Computed values

Compound	Symmetry	Functional	Formation energy [eV/atom]
LiMg4GaF12	I41md	r2SCAN	-3.55
AlAsGe2O8	#15	r²SCAN+rVV10	-2.04